DFT (PBE) run on KCr2As2 (I4/mmm) finished: theoretical band gap = 0.00 eV
DFT (PBE) run on GeLi8O6 (R-3, #148), in the Li8SnO6 lattice finished: theoretical band gap = 3.57 eV